Calculated properties

Ta-doped WSe2 (10^20.7 cm⁻³) grown at 1100 °C with an anion share of 0.5; VASP (PBEsol) (remark: in holes, at the solubility limit); log10 doping limit (cm⁻³) 21.21